## BiCl2O2Y (space group P21/m, no. 11), 4 + 4 superlattice
DFT (LDA) results
mean interatomic distance between yttrium and its 4 nearest neighbouring atoms: 2.228 Å
mean interatomic distance between bismuth and its 4 nearest neighbouring atoms: 2.274 Å